{"compound": "InGaZnO4 in the amorphous phase", "system": "Zn atom (bonded to 5 O; 2.54 Å from the defect) at interstitial H (charge +1; as a hydroxyl; nearest metals Ga at 2.5 Å, Zn at 2.5 Å, Zn at 2.7 Å, Ga at 2.7 Å and Ga at 2.8 Å)", "method": "r2SCAN", "remark": "such values missed their lab check; a learned potential made the glass; includes a lasting rearrangement of the glass", "quadrupole coupling C_Q of ⁶⁷Zn [MHz]": -11.8, "field-gradient asymmetry η": 0.68}